- orthorhombic GaOHF2 (#46): r2SCAN+rVV10 theoretical density 4.20 g/cc, atomization energy per atom 4.26 eV/atom
- Sc2CrTaN4 (P63/mmc): r²SCAN theoretical density 7.60 g/cc, energy above the lowest-energy combination of other phases -11 meV per atom, atomization energy per atom 6.54 eV/atom, DOS(EF) 0.03 per eV per atom
- La2BiH3 (I4/mcm): r2SCANh theoretical density 7.03 g/cc, energy above the lowest-energy combination of other phases 53 meV per atom
- tetragonal IrSc2O6 (#136): r²SCAN theoretical density 5.98 g/cc, energy above the lowest-energy combination of other phases 47 meV per atom, atomization energy per atom 6.00 eV/atom
- tetragonal beryllium silicate (#82): r²SCAN theoretical density 3.07 g/cc, atomization energy per atom 6.28 eV/atom; vs experiment: Be2SiO4 (phenacite, R-3): density 2.98 g/cm³
- orthorhombic CuMgP (#62): r²SCAN theoretical density 4.48 g/cc, energy above the lowest-energy combination of other phases -15 meV per atom, atomization energy per atom 3.51 eV/atom
- rhombohedral lithium tin trichloride (#161): r2SCAN+rVV10 theoretical density 3.17 g/cc, energy above the lowest-energy combination of other phases 18 meV per atom, atomization energy per atom 3.37 eV/atom
- Sc2BC2 (I4/mmm): r²SCAN theoretical density 3.50 g/cc, energy above the lowest-energy combination of other phases -25 meV per atom, atomization energy per atom 6.60 eV/atom, DOS(EF) 0.35 per eV per atom